Calculated properties

According to optB88-vdW//rev-vdW-DF2, the elementary step RuOF4* → RuF4* + O* on Zn-covered Ru(0001) with 15.7 preadsorbed Zn atoms per nm² (1.02 nm² surface supercell) (remark: the same calculation in rev-vdW-DF2 missed its lab check on clean surfaces' barriers; the barrier may be far too high, as the path may not begin at the reactant's lowest pose) has an energy of the transition state relative to the gas-phase reactant of -2.62 eV.
According to r2SCAN+rVV10//rev-vdW-DF2, the reaction Mo((CH3)3CN)2Cl2* → Mo(CH3C(CH2)(CH3)N)((CH3)3CN)Cl2* + H* on Mo(110) precovered with 9.1 CO per nm² (1.75 nm² cell) (remark: the same calculation in rev-vdW-DF2 missed its lab check on clean surfaces' barriers; the surface itself rearranges; the layer rearranges into a higher form than its reference, and a lower one may exist; any barrier to entering the layer is left out) has an energy of the transition state relative to the gas-phase reactant of -2.19 eV.
According to RPBE//rev-vdW-DF2, the reaction CH3OH* → CH3O* + H* on Ir(211) precovered with 1.6 hfac per nm² (1.82 nm² cell, hfac: hexafluoroacetylacetonate) (remark: any barrier to entering the layer is left out) has an energy of the transition state relative to the gas-phase reactant of 0.02 eV.
According to rev-vdW-DF2, the reaction CH3CH(CH3)OH* → CH3CH(CH2)OH* + H* on Rh(111) precovered with 1.9 (MeCp) per nm² (1.57 nm² cell) (remark: this method missed its lab check on clean surfaces' barriers; any barrier to entering the layer is left out) has an energy of the transition state relative to the gas-phase reactant of 0.03 eV.
According to optB88-vdW//rev-vdW-DF2, the reaction SiH3CH3* → CH3* + SiH3* on Ni-terminated δ-Ni2Si(100) (axes b < a < c) precovered with 2.9 PF3 per nm² (1.05 nm² surface supercell) (remark: the same calculation in rev-vdW-DF2 missed its lab check on clean surfaces' barriers; the barrier may be too high, as the path starts above the reactants' lowest state; the layer rearranges into a higher form than its reference, and a lower one may exist) has an energy of the transition state relative to the gas-phase reactant of -0.33 eV.
At the r2SCAN+rVV10//rev-vdW-DF2 level, the reaction Ni(CH2CHCH2)(Cp)* → Ni(CH2CHCH2)* + (Cp)* on Ni/Si-terminated NiSi(111) precovered with 7.8 Ni per nm² (1.16 nm² surface supercell) (remark: the same calculation in rev-vdW-DF2 missed its lab check on clean surfaces' barriers; only an estimate, as no saddle converged) shows an energy of the transition state relative to the gas-phase reactant of -4.15 eV.
At the RPBE//rev-vdW-DF2 level, the reaction Al(CH3)3* → Al(CH3)2* + CH3* on Al/Rh-terminated RhAl(110) precovered with 15.8 Rh per nm² (1.01 nm² cell) (remark: only an estimate, as no saddle converged; further bonds break past the saddle) shows an energy of the transition state relative to the gas-phase reactant of -1.19 eV.
According to r2SCAN+rVV10//rev-vdW-DF2, the reaction Ru(C6H6)(chd)* → Ru(cyclo[CH2CHCHCHCHCH])(C6H6)* + H* on Al-terminated RuAl(100) precovered with 6.2 CH3 per nm² (1.61 nm² cell, chd: 1,3-cyclohexadiene) (remark: the same calculation in rev-vdW-DF2 missed its lab check on clean surfaces' barriers; any barrier to entering the layer is left out) has an energy of the transition state relative to the gas-phase reactant of 0.01 eV.
According to r2SCAN+rVV10//rev-vdW-DF2, the reaction NiCp(NO)* → Ni(Cp)* + NO* on Si-terminated NiSi2(111) precovered with 7.8 Cl per nm² (1.15 nm² surface supercell) (remark: the same calculation in rev-vdW-DF2 missed its lab check on clean surfaces' barriers; the surface itself rearranges; the layer rearranges into a higher form than its reference, and a lower one may exist; any barrier to entering the layer is left out; only an estimate, as no saddle converged) has an energy of the transition state relative to the gas-phase reactant of 0.49 eV.
At the optB88-vdW//rev-vdW-DF2 level, the Nb(CH3)3Cl2* → Nb(CH3)3Cl* + Cl* step on Si-terminated NbSi2(10-12) at a N(CH3)2 precoverage of 3.3 nm⁻² (1.53 nm² surface supercell) (remark: the same calculation in rev-vdW-DF2 missed its lab check on clean surfaces' barriers; the surface itself rearranges; the search may have missed a lower arrangement of the layer) shows an energy of the transition state relative to the gas-phase reactant of -0.64 eV and an energy of the transition state less that on the clean surface, both relative to the gas of 0.66 eV.
At the r2SCAN+rVV10//rev-vdW-DF2 level, the SiH2I2* → SiH2I* + I* step on Si-terminated CoSi2(111) at a CO precoverage of 3.6 nm⁻² (1.12 nm² surface supercell) (remark: the same calculation in rev-vdW-DF2 missed its lab check on clean surfaces' barriers; any barrier to entering the layer is left out) shows an energy of the transition state relative to the gas-phase reactant of -0.13 eV.
According to r2SCAN+rVV10//rev-vdW-DF2, the reaction Ti(CH3)Cl3* → Ti(CH2)Cl3* + H* on Al-terminated Al3Ti(110) precovered with 10.0 Cl per nm² (1.4 nm² cell) (remark: the same calculation in rev-vdW-DF2 missed its lab check on clean surfaces' barriers; the layer has a lower arrangement that the search missed; the surface itself rearranges; the layer rearranges into a higher form than its reference, and a lower one may exist; may include a further rebuilding of the surface; a lower path may have been missed) has an energy of the transition state relative to the gas-phase reactant of 1.91 eV.
According to RPBE//rev-vdW-DF2, the reaction SiH2I2* → SiH2I* + I* on Si-terminated IrSi(011) (axes b < a < c) precovered with 4.4 PF3 per nm² (1.57 nm² surface supercell) has an energy of the transition state relative to the gas-phase reactant of 2.79 eV.
According to rev-vdW-DF2, the reaction Ni(dmap)2* → Ni(dmap)* + dmap* on Al/Ni-terminated NiAl(110) precovered with 11.0 H per nm² (1.64 nm² cell, dmap: 1-dimethylamino-2-propoxide) (remark: this method missed its lab check on clean surfaces' barriers; the barrier may be far too high, as the path may not begin at the reactant's lowest pose; the saddle has no imaginary mode on a rigid slab; the surface itself rearranges; a lower path may have been missed; any barrier to entering the layer is left out; DFT didn't follow the whole path) has an energy of the transition state relative to the gas-phase reactant of -1.30 eV.
At the RPBE//rev-vdW-DF2 level, the reaction Cu(dmap)2* → Cu(dmap)* + dmap* on Al-terminated θ-CuAl2(001) precovered with 21.9 Cu per nm² (1.83 nm² cell, dmap: 1-dimethylamino-2-propoxide) (remark: the layer has a lower arrangement that the search missed; the saddle has no imaginary mode on a rigid slab; the layer rearranges into a lower form than its reference; the layer is metastable) shows an energy of the transition state relative to the gas-phase reactant of -1.57 eV.
At the RPBE//rev-vdW-DF2 level, the elementary step WOF4* → WOF3* + F* on tetragonal WSi2(112) (Si termination) with N(CH3)2 pre-adsorbed at 3.2 per nm² (1.24 nm² surface supercell) (remark: any barrier to entering the layer is left out; DFT didn't follow the whole path) shows an energy of the transition state relative to the gas-phase reactant of 1.02 eV.
According to r2SCAN+rVV10//rev-vdW-DF2, the elementary step SiH2Cl2* → SiHCl2* + H* on the Si termination of TaSi2(10-12) at 6.5 nm⁻² I precoverage (1.53 nm² surface supercell) (remark: the same calculation in rev-vdW-DF2 missed its lab check on clean surfaces' barriers; the barrier may be too high, as the path starts above the reactants' lowest state; the layer rearranges into a higher form than its reference, and a lower one may exist; the search may have missed a lower arrangement of the layer) has an energy of the transition state relative to the gas-phase reactant of 2.57 eV.